Within r²SCAN+D3(BJ), lithium aluminum iodide (LiAlI4) (space group I-4) is found to have a heat of formation of -1.24 eV per atom.

Within GGA-PBEsol, Ca3Al2GaSi2TaO14 (space group C2) is found to have a bulk modulus B of 109 GPa.

intermetallic HfTiNi6 (space group Cmmm) was studied in r²SCAN, where its softest optical mode frequency at q = 0 (negative if unstable) equals 102.2 cm^-1.

Sb2SSeTe (space group P2_1/m) was studied in vdW-DF-cx (remark: doubtful: the gap is so narrow that the bands may be crossed or inverted), where its calculated lowest direct bandgap equals 0.271 eV.